Calculated properties

[DFT-r2SCAN] a-InGaZnO (In:Ga:Zn = 1:4:1), hydroxyl's O at interstitial H (charge -1; with two electrons trapped on metals) (remark: such values missed their lab check; a learned potential made the glass; some sites may ionize in a larger cell; some sites aren't minima in HSE06; most sites include a lasting rearrangement of the glass; most sites are probably less stable than at charge +1): unsigned ¹⁷O QCC (C_Q), avg. of the 4 O(1 In, 2 Ga) sites = 5.38 MHz, ¹⁷O NQCC magnitude abs(C_Q), averaged over the 4 sites where it is bonded to 1 In, 1 Ga and 1 Zn = 5.69 MHz